First-principles data

RbBaCuSnSe₄ (I4̄) by hybrid DFT (HSE06) → E_form -1.06 eV per atom
BaUO4 (Pbcm), (001) surface by DFT (r2SCAN) → surface energy 0.90 J/m2
Zn15PdSn8O32 (Cmm2) by r2SCANh (remark: the magnetic order is undecided) → net magnetization 0.04 μ_B/atom
Nb₂Si (Fddd) by DFT (r2SCAN) → compression modulus 201 GPa
Y₄Mg₄ON₂Se₅BrF (P1̄) by r2SCAN+rVV10 → volume per atom 19.1 Å^3/atom
BaHfN₂ (P4/nmm) by DFT (PBEsol) → calculated density 8.15 g/cm3, decomposition energy (negative if stable) -98 meV/atom
Ag₃Ga₂Te₅ (C2) by DFT (r2SCAN) → volume per atom 30.8 Å^3/atom
Li₂HfTe₃ (C2/m), (0 2 1) facet by r2SCAN+rVV10 (remark: perhaps lowered by a distortion) → surface energy 0.45 J/m2
Ti₂Ru₃Sb (P3̄m1) by DFT (r2SCAN) → E_form -0.60 eV per atom
Co₄Ni₅Ga (Cmmm) by DFT (r2SCAN) → calculated density 9.16 g/cm3, cohesive energy 4.60 eV per atom, N(EF) 0.659 per eV per atom
Ca₄Sb₂Te (I4̄2d) by hybrid DFT (HSE06) → calculated smallest valence-to-conduction band separation at the same k-point 2.08 eV, calculated band gap with SOC 1.66 eV
TiIrVO6 (P-421m) by DFT (r2SCAN) → net magnetization 0.00 μ_B/atom
Rh₅Ge₃ (R3̄m) by DFT (r2SCAN) → modulus of rigidity (G) 65 GPa, elastic modulus 175 GPa
ordered Ga₀.₂₅Al₀.₇₅Sb₀.₅As₀.₅ (P4̄m2) by HSE06 with spin-orbit coupling → offset of the lowest direct bandgap above the fundamental bandgap (HSE06 hybrid functional with spin–orbit interaction) 0.02 eV, decrease in the HSE06 bandgap on including SOC 0.22 eV
BiPdTe (P3m1), (0001) facet, sites: 1 by RPA, on RPBE's structures (remark: relaxed again to a volume 10% larger than its try's) → RPA adsorption energy of O 1.50 eV, OH adsorption energy (RPA) 0.65 eV, adsorption energy difference (O minus OH) in the random phase approximation 0.85 eV
FePd₂ (I4/mmm), neutral iron vacancy, under iron-rich conditions by DFT (r2SCAN) → defect formation energy 1.28 eV
Mg₃BSb₃ (P6₃/m) by hybrid DFT (HSE06) → calculated smallest valence-to-conduction band separation at the same k-point 1.98 eV, calculated band gap with SOC 1.29 eV
GaZr4N4 (Cmcm), neutral Ga vacancy by DFT (r2SCAN) → total magnetic moment difference (cell with one vacancy minus perfect cell) 0.00 μ_B
Ba₃Si₂Te₆ (R3̄c), (011̄2) facet by DFT (r2SCAN) → ionization potential (IP) 4.57 eV
In5SbAs2P2 (C2) by r2SCAN+rVV10 → compression modulus 61 GPa
rhenium selenide sulfide (ReSeS) (F4̄3m) by r2SCAN+rVV10 → modulus of rigidity (G) 61 GPa, elastic modulus 152 GPa
ZnAlIO₆ (P3̄1c) by DFT (r2SCAN) → E_form -1.43 eV per atom
K2CuGaS3 (C2/m) by the study of doping limits (r2SCAN, against HSE06's band edges) → n-type doping limit below the conduction band minimum 1.84 eV
CsTa7Te4 (Cmmm) by r2SCAN+rVV10 → specific surface energy of the easiest face in its most favourable termination 0.29 J/m2